Crystal, System, Theory, Remark, Ionization energy [eV]
WMoTe4, "sheet, -1.2% biaxial strain in its plane", DFT (PBE), -, 4.76
Al2SeS, two-dimensional structure, HSE06 hybrid DFT, -, 6.59
GeSe2, two-dimensional structure, r2SCAN meta-GGA, -, 5.94
GeSb2Se2Te2, "sheet, +2.25% uniaxial strain along a shortest lattice vector, other dimensions held", DFT (PBEsol), doubtful, 5.68